First-principles data

We ran DFT-r2SCAN on N on O's site next to Zr on Si's site in alpha-quartz SiO2 in P3221 (charge +1) (remark: such values missed their lab check) and found that its O 1s initial-state CLS (binding-energy scale, perfect-crystal reference) of one atom at a distance of 3.8 Å from the defect centre is 0.41 eV, its Si 2p initial-state CLS (binding-energy scale, perfect-crystal reference) of one atom at a distance of 4.1 Å from the defect centre is 1.60 eV, its Si 2p initial-state CLS (binding-energy scale, perfect-crystal reference) of one atom at a distance of 4.3 Å from the defect centre is 1.28 eV, its O 1s initial-state CLS (binding-energy scale, perfect-crystal reference) of one atom at a distance of 4.6 Å from the defect centre is 1.15 eV and its O 1s initial-state CLS (binding-energy scale, perfect-crystal reference) of one atom at a distance of 5.5 Å from the defect centre is 1.23 eV.